## potassium actinium osmium selenide KAc₂OsSe₆ (Fm3̄m)
LDA results
magnetic moment per atom: 0.00 Bohr magnetons per atom

## zircon-type USiO₄
r2SCAN results
magnetic moment per atom: 0.33 Bohr magnetons per atom

## B20 CrGe, under 3 GPa
r2SCAN results
magnetic moment per atom: 0.94 Bohr magnetons per atom

## ilmenite-type MnGeO₃ (R3̄)
r²SCAN+rVV10 results
magnetic moment per atom: 0.00 Bohr magnetons per atom

## zirconium chromium antimonide ZrCrSb (Pnma), +1.6% uniaxial deformation along [010]
PBEsol results
magnetic moment per atom: 0.00 Bohr magnetons per atom

## strontium ruthenium aluminum oxide Sr₂RuAlO₆ (Fm3̄m), +2% equibiaxial strain in (001), other strain components zero
r2SCAN results
remark: not the ground state
magnetic moment per atom: 0.30 Bohr magnetons per atom

## V3Si5C8 (P3m1), on the lattice of Ta3Si5C8
PBEsol results
magnetic moment per atom: 0.08 Bohr magnetons per atom

## C₁₀H₂₄Cu₂N₄O₈ (P1̄)
PBEsol+U+SOC results
remark: not the ground state
magnetic moment per atom: 0.04 Bohr magnetons per atom

## Fe₂Pd₃Ni₃ intermetallic (Pmmm)
vdW-DF-cx results
magnetic moment per atom: 1.15 Bohr magnetons per atom

## Fe₄CoNi₁₅ intermetallic (P4/mmm), -3% strain along the [110] axis, no transverse cell relaxation
r2SCAN results
magnetic moment per atom: 1.26 Bohr magnetons per atom

## PtNi₆Au intermetallic (P4/mmm), (001) plane strained biaxially by -1.5%
r2SCAN results
magnetic moment per atom: 0.60 Bohr magnetons per atom

## osmium nickel fluoride OsNiF₆ (R3̄)
TPSS results
magnetic moment per atom: 0.50 Bohr magnetons per atom

## rock-salt CoO
SOGGA results
remark: not the ground state
magnetic moment per atom: 1.34 Bohr magnetons per atom

## MnNi₂In₃ intermetallic (P4/mmm), under 4.5 GPa
r2SCAN results
magnetic moment per atom: 0.00 Bohr magnetons per atom

## strontium nickel oxide SrNi₂O₃ (Cmmm)
BEEF-vdW results
remark: doubtful
magnetic moment per atom: 0.14 Bohr magnetons per atom

## barium tantalum chromium oxide Ba₃Ta₂CrO₉ (P3̄m1), -2% uniaxial deformation along [0001]
r2SCAN results
magnetic moment per atom: 0.13 Bohr magnetons per atom